Formula  Space group  System  Method  Remark  Result
iridium cluster (n = 2) on a monolayer MoTe<sub>2</sub> support  -  no reaction with the surface  rev-vdW-DF2  the same calculation in r2SCAN+rVV10 missed its lab check; rests on an intact structure that is metastable against reacting with the surface  energy of the heaped or upright form less the flat-lying form 0.37 eV
SiH<sub>2</sub>I<sub>2</sub> adsorbate on a bare silicon (100) substrate, p(2×2) buckled-dimer surface  -  molecularly adsorbed at 0.85 per nm²  r2SCAN+rVV10  at best metastable, as a reacted form is lower in r2SCAN+rVV10  net Bader charge on the adsorbate 0.09 e; vacuum level shift on adsorption -0.54 eV
the reaction cyclo[C(C)CHCHCHCH]* + O* → cyclo[C(C)CCHCHCH]* + OH* on Ir(111)  -  -  rev-vdW-DF2  not checked against measurements  reaction energy (each species adsorbed separately) 0.60 eV
electron-attachment-induced NH<sub>2</sub> loss from gas-phase GeCl<sub>3</sub>(NH<sub>2</sub>) giving GeCl<sub>3</sub>⁻  -  -  PBE0-D3(BJ)//ωB97X-D3(BJ)  not checked against measurements  thermochemical threshold energy at 0 K -0.32 eV
gaseous AsFBr  -  name: bromofluoroarsenic  ωB97M-V//ωB97X-D3(BJ)  -  change in the cation's energy on relaxing from the neutral's geometry -0.17 eV
amorphous HfO2 with 6.7 OH per nm²  -  reaction Ru(tmm)(CO)3 → Ru(tmm)(CO)2* + CO (Ru(tmm)(CO)3 = tricarbonyl(trimethylenemethane)ruthenium) at a full inhibitor layer of acetylacetone (enol) (bound by Hacac + OH* → C5H7O2* + H2O; 3.3 per nm²), 1.19 nm² cell, gas at 10 Pa  transition-state theory on ωB97M-V//r2SCAN+rVV10  not checked against measurements; from a constrained structure, not a true saddle; one patch of a glass that a learned potential made; the final products' energy is unknown; with estimated vibrations  log10 of the net rate per site in s⁻¹, ignoring competing reactions (150 °C) -44.3; log10 of the net rate per site in s⁻¹, ignoring competing reactions (250 °C) -35.9; log10 of the net rate per site in s⁻¹, ignoring competing reactions (350 °C) -30.2
gaseous SiFI  -  name: fluoroiodosilylene  ωB97M-V//ωB97X-D3(BJ)  -  ground-state spin multiplicity 1
gaseous Ti(OH)  -  name: hydroxotitanium  B2GP-PLYP-D3(BJ)//ωB97X-D3(BJ)  not checked against measurements; a ground state's spin is unsure  vertical ionization energy 6.49 eV; adiabatic ionization energy 6.43 eV; vertical electron affinity 0.68 eV; adiabatic electron affinity 0.74 eV
cubic Al<sub>2</sub>Lu  Fd-3m  aluminum interstitial, aluminum split-interstitial pair centered on an aluminum lattice site, approx. ⟨10-1⟩-oriented  RPBE + dilute-defect thermodynamics  not checked against measurements  effective (Arrhenius) formation energy at 300 °C (stoichiometric crystal) 3.84 eV; effective (Arrhenius) formation energy at 300 °C (0.2 at.% excess Al) 3.35 eV; effective (Arrhenius) formation energy at 300 °C (0.2 at.% excess Lu) 4.32 eV
gas-phase ion-pair formation e⁻ + CuCp(NH3) → CuCp⁻ + NH3⁺ + e⁻  -  -  B2GP-PLYP-D3(BJ)//ωB97X-D3(BJ)  not checked against measurements; a structure keeps a stray imaginary mode  thermochemical threshold energy at 0 K 10.77 eV
single Cu adatom on Mo(110) with Au in a quarter of its top layer  -  -  transition-state theory on PBEsol with r2SCAN+rVV10's prefactor  not checked against measurements; the added element's arrangement is assumed  rate per path of hopping in the easiest direction (25 °C) 360 s⁻¹; rate per path of hopping in the easiest direction (100 °C) 33000 s⁻¹; rate per path of hopping in the easiest direction (250 °C) 5.8e+06 s⁻¹; rate per path of hopping in the easiest direction (400 °C) 1e+08 s⁻¹
gas-phase ligand exchange Pt(MeCp)(CH3)3 + AlH(CH3)2 → PtH(MeCp)(CH3)2 + Al(CH3)3  -  -  ωB97M-V//ωB97X-D3(BJ)  not checked against measurements  reaction enthalpy at 298 K -59.2 kJ/mol; Gibbs energy of reaction at 100 °C and 1 bar -59.1 kJ/mol; Gibbs energy of reaction at 200 °C and 1 bar -59.1 kJ/mol; Gibbs energy of reaction at 300 °C and 1 bar -59.1 kJ/mol; Gibbs energy of reaction at 400 °C and 1 bar -59.2 kJ/mol